Computed values

perovskite rubidium trifluoromanganate in Pm$\bar{3}$m, #221; PBE (remark: in its own antiferromagnetic order); total magnetic moment per atom 0.00 μ_B/atom